Simulation summary

| compound | space group | method | result |
|---|---|---|---|
| C11H10N4O3S2 | P-1 | r2SCAN+rVV10 shifted to the HSE06 gap | index of refraction at 589 nm approximately perpendicular to the bc-plane 1.58; refractive index at 589 nm in a direction 26° from the b axis 1.92; n at 589 nm along the indicatrix axis 17° from the crystallographic c axis 2.16 |
| Na4CeO4 | C2/m | r2SCAN shifted to the HSE06 gap | n at 589 nm along the indicatrix axis 28° from the crystallographic c axis 1.75; nb(589 nm) 1.83; refractive index n at 60° from [100] (λ = 589 nm) 1.91 |
| Sc-Nb-Ir-Bi compound ScNbIr2Bi2 | Pmn21 | r2SCAN shifted to the HSE06 gap | refractive index at 589 nm for light polarized along a 5.38; nb(589 nm) 5.57; RI at 589 nm (along c) 5.60 |
| CuTiF6 (copper(II) hexafluorotitanate) | P-1 | r2SCAN shifted to the HSE06 gap | index of refraction at 589 nm approximately perpendicular to the bc-plane 1.56; n at 589 nm along the indicatrix axis 12° from the crystallographic c axis 1.58; refractive index at 589 nm in a direction 38° from the b axis 1.61 |